{"formula": "InGaZnO4 (amorphous, low density, 5.24 g/cm³)", "case": "In atom (bonded to 4 O and 1 H; to 6 O without the defect; 1.93 Å from the defect) at an O vacancy holding two H (charge 0; as two H on metals; the missing O was bonded to 2 In and 2 Zn; nearest metals Zn at 2.1 Å, In at 2.2 Å, Zn at 2.6 Å, In at 3.2 Å and Ga at 3.4 Å)", "xc": "LAK on r2SCAN geometries", "remark": "such values missed their lab check, which had only other elements; a learned potential made the glass; includes a lasting rearrangement of the glass; the sign means little, as η is near 1", "¹¹⁵In NQCC (C_Q) [MHz]": -193}